Calculated properties

| compound | case | method | remark | Zn 1s binding energy shift without final-state effects, relative to the Zn average in the defect-free film [eV] | initial-state ΔBE(Zn 1s) vs. the same atom without the defect [eV] |
|---|---|---|---|---|---|
| low-density a-InGaZnO4 (ρ = 5.24 g/cm³) | Zn atom (bonded to 4 O; 2.74 Å from the defect) at an O vacancy holding two H (charge 0; as two H on metals; the missing O was bonded to 1 In, 1 Ga and 1 Zn; nearest metals Ga at 1.7 Å, Zn at 1.8 Å, In at 2.7 Å, Zn at 2.8 Å and In at 3.5 Å) | r2SCAN | not checked against measurements; a learned potential made the glass; with the core hole its sign may differ | 0.14 | -0.26 |